Simulation summary

r2SCAN meta-GGA gives YAg2SbSe4 (space group No. 10) a highest polar longitudinal frequency of 202 cm-1.
r2SCAN+U+rVV10 predicts that Sr4Mn3O8Cl2 (space group No. 139) (600 K) has a lattice thermal conductivity (a) of 3.7 W/(m K), a lattice thermal conductivity (b) of 3.7 W/(m K) and a lattice thermal conductivity (c) of 1.1 W/(m K).
r2SCAN meta-GGA gives barium platinum hafnium oxide (Ba2PtHfO6) (space group No. 225) (remark: without LO-TO splitting) a highest zone-center phonon frequency of 787 cm⁻¹.
r2SCAN meta-GGA predicts that Ti6Co16Si7 (space group Fm-3m) has a mean phonon frequency (Ti) of 195 cm-1, a mean phonon frequency (Co) of 238 cm-1 and a mean phonon frequency (Si) of 350 cm-1.